Simulation summary

| Crystal | Symmetry | System | Functional | Lattice constant a [Å] | Mean distance from the doped site to its 12 nearest neighbours [Å] | Change in volume per atom [%] |
|---|---|---|---|---|---|---|
| cubic Ti₃Sn | Pm3̄m, cubic | Sb_Sn, 1 out of 8 | r2SCAN | 4.154 | 2.931 | -0.066 |